DFT results

Pt₂SnBi(112̄0) [P6̄m2], 6.4 Å film | r2SCAN meta-GGA | E_vac − EF 4.5 eV
Nb₂CuSi₂(100) [Immm], 3.7 Å film | r²SCAN+SOC | electronic density of states near the Fermi level (within about 0.2 eV) 0.948 states/eV per atom